DFT (PBE) predicts that NiSc2B6 in #65 has a shear modulus of 154 GPa and a modulus of elasticity in tension of 366 GPa.
r2SCAN+rVV10 predicts that Sc2BC2 in I4/mmm has a shear modulus of 79 GPa and a modulus of elasticity in tension of 202 GPa.